Computed values

Within PBEsol, tetragonal barium titanium oxide (space group P4mm, #99) (sheared by +5.4% between the [100] and [001] axes) is found to have a strong optical absorption onset E_onset at 10 μm⁻¹ of 2.887 eV, a R(589 nm) of 22.02 %, an optical constant n at 589 nm of 2.768, an optical constant k at λ = 589 nm of 0.002, an optical constant n at 193 nm of 2.154 and an optical constant k at λ = 193 nm of 0.752. When unstrained BaTiO3 (P4mm) is measured, the refractive index is 2.4 (average).
Within HSE06, alpha-PbO2-type SnO2 (space group Pbcn) (-1.5% biaxial strain in the (100) plane) is found to have a strong optical absorption onset E_onset at 10 μm⁻¹ of 5.016 eV, a R(589 nm) of 10.22 %, an optical constant n at 589 nm of 1.940, an optical constant k at λ = 589 nm of 0.000, an optical constant n at 193 nm of 2.166 and an optical constant k at λ = 193 nm of 0.353. Measurements on unstrained SnO2 (P42/mnm) find a refractive index of 2 (at 589 nm).
In₃Ga₄AlAs₈ (space group Pm, #6) was studied in GW (G0W0@r2SCAN), where its strong optical absorption onset E_onset at 10 μm⁻¹ equals 2.553 eV, its R(589 nm) equals 32.02 %, its optical constant n at 589 nm equals 3.591, its optical constant k at λ = 589 nm equals 0.226, its optical constant n at 193 nm equals 1.655 and its optical constant k at λ = 193 nm equals 2.885.
Within PBEsol, In₃Ga₄AlP₈ (space group Pm, #6) is found to have a strong optical absorption onset E_onset at 10 μm⁻¹ of 2.415 eV, a R(589 nm) of 35.49 %, an optical constant n at 589 nm of 3.933, an optical constant k at λ = 589 nm of 0.226, an optical constant n at 193 nm of 1.234 and an optical constant k at λ = 193 nm of 2.613.
BaFeSbO₆ (space group P312, #149) was studied in r2SCAN, where its strong optical absorption onset E_onset at 10 μm⁻¹ equals 1.982 eV, its R(589 nm) equals 28.70 %, its optical constant n at 589 nm equals 3.143, its optical constant k at λ = 589 nm equals 0.684, its optical constant n at 193 nm equals 1.322 and its optical constant k at λ = 193 nm equals 1.037.
CsAs₄N₃O₆ (space group P6/mmm, #191) was studied in r2SCAN+rVV10, where its strong optical absorption onset E_onset at 10 μm⁻¹ equals 4.176 eV, its R(589 nm) equals 11.28 %, its optical constant n at 589 nm equals 2.011, its optical constant k at λ = 589 nm equals 0.000, its optical constant n at 193 nm equals 2.184 and its optical constant k at λ = 193 nm equals 0.796.
Ga₅H₉ (space group I4mm, #107) (at 1 GPa) was studied in HSEsol, where its strong optical absorption onset E_onset at 10 μm⁻¹ equals 3.584 eV, its R(589 nm) equals 15.35 %, its optical constant n at 589 nm equals 2.288, its optical constant k at λ = 589 nm equals 0.000, its optical constant n at 193 nm equals 1.927 and its optical constant k at λ = 193 nm equals 1.485.
Within SCAN, Al₂SSe₂ (space group I4₁md, #109) (at 2 GPa) is found to have a strong optical absorption onset E_onset at 10 μm⁻¹ of 4.571 eV, a R(589 nm) of 15.91 %, an optical constant n at 589 nm of 2.327, an optical constant k at λ = 589 nm of 0.000, an optical constant n at 193 nm of 2.812 and an optical constant k at λ = 193 nm of 2.016.
FrLiHgS₂ (space group I-4m2, #119) (fixed FrLiHgSe₂ cell) was studied in r2SCAN, where its strong optical absorption onset E_onset at 10 μm⁻¹ equals 2.359 eV, its R(589 nm) equals 20.14 %, its optical constant n at 589 nm equals 2.589, its optical constant k at λ = 589 nm equals 0.296, its optical constant n at 193 nm equals 2.088 and its optical constant k at λ = 193 nm equals 1.294.
K2HfBr5I (space group I4mm) (on the lattice of Tl2HfBr5I) was studied in M11, where its strong optical absorption onset E_onset at 10 μm⁻¹ equals 8.864 eV, its R(589 nm) equals 5.998 %, its optical constant n at 589 nm equals 1.649, its optical constant k at λ = 589 nm equals 0.000, its optical constant n at 193 nm equals 1.795 and its optical constant k at λ = 193 nm equals 0.000.
InGa6P4Sb3 (space group Cm) (+0.5% uniaxial strain along [010]) was studied in PBEsol, where its strong optical absorption onset E_onset at 10 μm⁻¹ equals 1.647 eV, its R(589 nm) equals 43.99 %, its optical constant n at 589 nm equals 4.531, its optical constant k at λ = 589 nm equals 1.328, its optical constant n at 193 nm equals 0.882 and its optical constant k at λ = 193 nm equals 2.474.
germanium-III (+3% (100) biaxial strain) was studied in HSE06 (remark: doubtful: the k-mesh, or the interpolation on it, may be too coarse), where its strong optical absorption onset E_onset at 10 μm⁻¹ equals 1.578 eV.
wurtzite gallium(III) arsenide (sheared by +3.6% between the [0001] and [1-100] axes) was studied in r2SCAN+D4, where its strong optical absorption onset E_onset at 10 μm⁻¹ equals 2.431 eV, its R(589 nm) equals 34.44 %, its optical constant n at 589 nm equals 3.828, its optical constant k at λ = 589 nm equals 0.222, its optical constant n at 193 nm equals 1.403 and its optical constant k at λ = 193 nm equals 2.859. Experimentally, unstrained GaAs (F-43m) has a refractive index of 3.3 (298 K).
Within PBEsol, CdSc₂SnO₆ (space group R3, #146) (+1% [0001] uniaxial strain) is found to have a strong optical absorption onset E_onset at 10 μm⁻¹ of 3.842 eV, a R(589 nm) of 15.59 %, an optical constant n at 589 nm of 2.305, an optical constant k at λ = 589 nm of 0.000, an optical constant n at 193 nm of 1.987 and an optical constant k at λ = 193 nm of 1.388.
Within PBEsol, Mg₃ZnSeTe₃ (space group P3m1, #156) is found to have a strong optical absorption onset E_onset at 10 μm⁻¹ of 2.929 eV, a R(589 nm) of 23.81 %, an optical constant n at 589 nm of 2.896, an optical constant k at λ = 589 nm of 0.159, an optical constant n at 193 nm of 1.619 and an optical constant k at λ = 193 nm of 2.269.
Within HSE06, LaAlTiO₅ (space group C2/c, #15) is found to have a strong optical absorption onset E_onset at 10 μm⁻¹ of 5.991 eV, a R(589 nm) of 10.78 %, an optical constant n at 589 nm of 1.978, an optical constant k at λ = 589 nm of 0.000, an optical constant n at 193 nm of 2.661 and an optical constant k at λ = 193 nm of 0.286.